HSE06 run on Y4Zr3O12 in P-1, neutral missing oxygen atom, O-rich finished: energy of formation = 6.42 eV